DFT results

1. SiO2 on Si(001) (model 2), Si dangling bond (backed by three Si, a model of the Pb1 centre) near the interface, 1.1 Å into the Si from interface 2, total charge 0, reaction: Si• + HF → Si-F + H: r2SCAN + transition-state theory with a kT/h prefactor (remark: one path at one site in one model; the released atom ends up bonded, not free; an end point may not be fully relaxed; not checked against measurements) base-10 logarithm of the zero-point-corrected forward rate in s⁻¹ at 125 °C -0.9, base-10 logarithm of the zero-point-corrected forward rate in s⁻¹ at 400 °C 5.0
2. an O vacancy near the interface of amorphous Al2O3 on ZnO(11-20), 0.5 Å into the ZnO from interface 1, total charge +2, reaction: H in the O vacancy + H on a nearby anion → the vacancy + H2: HISS + transition-state theory with a kT/h prefactor (remark: one path at one site in one model; the reactants have a lower arrangement; not checked against measurements) base-10 logarithm of the zero-point-corrected forward rate in s⁻¹ at 125 °C 1.2, base-10 logarithm of the zero-point-corrected forward rate in s⁻¹ at 400 °C 6.2
3. O vacancy near the HfO2/SiO2/Si0.75Ge0.25(001) interface (Si0.75Ge0.25 strained to Si), 2.6 Å into the amorphous SiO2 from interface 1, the upper (001) face of Si0.75Ge0.25 against SiO2, total charge 0, reaction: among the atoms of Si-Si + HF, a step that breaks F-H and forms Hf-O, O-Hf, Si-H and Si-F: RPBE + transition-state theory with a kT/h prefactor (remark: one path at one site in one model; a more direct path may be much lower; the reactants have a lower arrangement; not checked against measurements) base-10 logarithm of the zero-point-corrected forward rate in s⁻¹ at 125 °C 6.6, base-10 logarithm of the zero-point-corrected forward rate in s⁻¹ at 400 °C 9.4
4. regular O atom near the interface of SiO2 on Si0.5Ge0.5(001) strained to Si, 0.5 Å into the amorphous SiO2 from interface 2, total charge +1, reaction: H in a bond of the channel → H on the interface's O: r2SCAN + transition-state theory with a kT/h prefactor (remark: one path at one site in one model; more than one step, with one saddle converged; not checked against measurements) base-10 logarithm of the zero-point-corrected forward rate in s⁻¹ at 125 °C -3.2, base-10 logarithm of the zero-point-corrected forward rate in s⁻¹ at 400 °C 3.6, log10(k_reverse [s⁻¹]) at 125 °C, incl. ZPE 2.7, log10(k_reverse [s⁻¹]) at 400 °C, incl. ZPE 7.1